{"formula": "β-trisilicon tetranitride", "case": "N_Si, charge +2, spin 1/2, about Cs symmetry, nucleus: Si with 4 N at 1.73 to 1.76 Å, 3.34 Å from the atom with the most spin, mean of 2 alike", "xc": "HSE06 hybrid DFT", "remark": "the isotropic part lacks core polarization", "²⁹Si principal hyperfine coupling constant (smallest in magnitude) [MHz]": 1.37, "intermediate-magnitude principal value of the ²⁹Si hyperfine tensor [MHz]": 2.85, "silicon-29 hyperfine interaction along the principal axis of strongest coupling [MHz]": 2.92}
{"formula": "zinc-blende SiGe", "sg": "F-43m", "case": "vacancy of Ge next to a vacancy of Si, an ordered alloy, charge -1, spin 1/2, about C1 symmetry, nucleus: Si with 3 Ge at 2.41 to 2.50 Å, 4.42 Å from the atom with the most spin", "xc": "HSE06 hybrid DFT", "remark": "the ground state is unsure; sensitive to the k-mesh; rough, as it's sensitive to the k-mesh; the isotropic part lacks core polarization", "²⁹Si principal hyperfine coupling constant (smallest in magnitude) [MHz]": -84.5, "intermediate-magnitude principal value of the ²⁹Si hyperfine tensor [MHz]": -84.9, "silicon-29 hyperfine interaction along the principal axis of strongest coupling [MHz]": -99.3}
{"formula": "4H-carborundum", "sg": "No. 186", "case": "N_C-F_i complex, 4H polytype, charge +1, spin 1/2, on the quasi-cubic site of C, about Cs symmetry, nucleus: Si with 4 C at 1.87 to 1.88 Å, 3.94 Å from the atom with the most spin, mean of 2 alike", "xc": "HSE06 hybrid DFT", "remark": "this charge is never the stable one; rough, as it's sensitive to the k-mesh; the isotropic part lacks core polarization", "²⁹Si principal hyperfine coupling constant (smallest in magnitude) [MHz]": -3.03, "intermediate-magnitude principal value of the ²⁹Si hyperfine tensor [MHz]": -3.24, "silicon-29 hyperfine interaction along the principal axis of strongest coupling [MHz]": -7.10}
{"formula": "diamond cubic elemental silicon", "case": "Sc_Si, charge 0, spin 1/2, about Cs symmetry, nucleus: Si with 4 Si at 2.35 to 2.36 Å, 5.56 Å from the atom with the most spin, mean of 3 alike", "xc": "HSE06 hybrid DFT", "remark": "sensitive to the k-mesh; the isotropic part lacks core polarization", "²⁹Si principal hyperfine coupling constant (smallest in magnitude) [MHz]": -12.1, "intermediate-magnitude principal value of the ²⁹Si hyperfine tensor [MHz]": -12.7, "silicon-29 hyperfine interaction along the principal axis of strongest coupling [MHz]": -21.6}
{"formula": "α-quartz SiO2", "sg": "P3221", "case": "vanadium (V, which isn't a vacancy) on Si's site, charge 0, spin 1/2, about C2 symmetry, nucleus: Si with 4 O at 1.61 to 1.62 Å, 3.14 Å from the atom with the most spin, mean of 2 alike", "xc": "HSE06 hybrid DFT", "remark": "the isotropic part lacks core polarization", "²⁹Si principal hyperfine coupling constant (smallest in magnitude) [MHz]": -13.0, "intermediate-magnitude principal value of the ²⁹Si hyperfine tensor [MHz]": -13.3, "silicon-29 hyperfine interaction along the principal axis of strongest coupling [MHz]": -17.0}
{"formula": "sinoite (disilicon dinitride oxide)", "case": "C_N-V_N complex, charge +3, spin 1/2, about C1 symmetry, nucleus: Si with 1 O at 1.61 Å and 3 N at 1.71 to 1.74 Å, 4.43 Å from the atom with the most spin", "xc": "HSE06 hybrid DFT", "remark": "the isotropic part lacks core polarization", "²⁹Si principal hyperfine coupling constant (smallest in magnitude) [MHz]": -4.25, "intermediate-magnitude principal value of the ²⁹Si hyperfine tensor [MHz]": -4.33, "silicon-29 hyperfine interaction along the principal axis of strongest coupling [MHz]": -6.22}
{"formula": "wurtzite zinc monoxide", "case": "Si_Zn-V_Zn complex, charge +2, spin 1, about Cs symmetry, nucleus: Si with 4 O at 1.62 to 1.68 Å, part of the defect, 4.85 Å from the atom with the most spin", "xc": "HSE06 hybrid DFT", "remark": "the isotropic part lacks core polarization", "²⁹Si principal hyperfine coupling constant (smallest in magnitude) [MHz]": -0.12, "intermediate-magnitude principal value of the ²⁹Si hyperfine tensor [MHz]": 0.19, "silicon-29 hyperfine interaction along the principal axis of strongest coupling [MHz]": 0.21}
{"formula": "wurtzite AlN", "sg": "P63mc", "case": "Si on N's site, charge +2, spin 3/2, about C3v symmetry, nucleus: Si with 4 Al at 2.39 to 2.42 Å, part of the defect and with the most spin", "xc": "HSE06 hybrid DFT", "remark": "the isotropic part lacks core polarization", "²⁹Si principal hyperfine coupling constant (smallest in magnitude) [MHz]": -27.7, "intermediate-magnitude principal value of the ²⁹Si hyperfine tensor [MHz]": -29.6, "silicon-29 hyperfine interaction along the principal axis of strongest coupling [MHz]": -29.6}
{"formula": "HfSiO4 (hafnium(IV) silicate)", "sg": "No. 141", "case": "V_O-V_O complex, charge -3, spin 1/2, about C1 symmetry, nucleus: Si with 3 O at 1.71 to 1.75 Å, 2.66 Å from the atom with the most spin", "xc": "HSE06 hybrid DFT", "remark": "the isotropic part lacks core polarization", "²⁹Si principal hyperfine coupling constant (smallest in magnitude) [MHz]": 30.1, "intermediate-magnitude principal value of the ²⁹Si hyperfine tensor [MHz]": 55.7, "silicon-29 hyperfine interaction along the principal axis of strongest coupling [MHz]": 61.4}